First-principles data

- δ-strontium metasilicate, Sn on the Si site (SnSi) (site 3 of 3), 1 of 6 replaced: B3LYP calculated largest E_g near the Fermi energy 5.075 eV, calculated energy separation between the highest filled and lowest empty states 5.075 eV
- NaYSSe (space group R3m), (11-20) surface, 4.0 Å film: LDA (remark: doubtful: it includes the strain energy of another functional's geometry) surface energy γ 0.76 J m-2